Simulation summary

1. CaAg3In2 in Cmcm: DFT-r2SCAN R at λ = 450 nm 69 %, R at λ = 550 nm 72 %, R at λ = 633 nm 72 %, R at λ = 650 nm 71 %
2. intermetallic SrCaPb in Pnma: DFT-r2SCAN elastic constant C44 24.2 GPa, elastic constant C55 18.9 GPa, elastic constant C66 26.1 GPa
3. ordered Ba0.5Ca0.5ZrO3 in Cmmm: DFT-r2SCAN B_0 157 GPa
4. Ba2Zn4Ge3Bi in P-4m2: DFT-r2SCAN formation energy -0.42 eV/atom
5. Li7Ni5O12 in C2: r2SCAN+U d_NN(Ni–O) 1.87 Å, d_NN(Li–O) 1.99 Å
6. TaNb3Te8 in P-6m2: r2SCAN+rVV10 mean Bader charge on tantalum atoms 1.30 e, mean Bader charge on niobium atoms 1.21 e, mean Bader charge on tellurium atoms -0.61 e
7. intermetallic TiMnAu4 in P4/mmm: DFT-r2SCAN small-sphere absorption in water over the 400–700 nm range 14 μm²/μm³, small-sphere absorption in water over the 700–1350 nm range 5.8 μm²/μm³
8. KCr5Te6Se2 in C2/m: r2SCAN+rVV10 total magnetic moment per atom 1.07 Bohr magnetons per atom
9. Ba2LaRuO6 in C2/m: DFT-HSE06 calculated bandgap 2.42 eV
10. V3Mo3Sn2 in R32: DFT-r2SCAN rigidity modulus 95.8 GPa, elastic modulus 249 GPa, Poisson's ratio 0.30, calculated density 8.97 g cm⁻³, hydrostatic bulk modulus 205 GPa, universal elastic anisotropy index 0.25
11. NpPd2Ge2 (neptunium palladium germanide) in I4/mmm: DFT-r2SCAN average volume per atom 18.7 Å³/atom
12. intermetallic Y3Pd2Ag in Cmmm: DFT-r2SCAN small-sphere absorption in water over the 400–700 nm range 33 μm²/μm³, small-sphere absorption in water over the 700–1350 nm range 9.0 μm²/μm³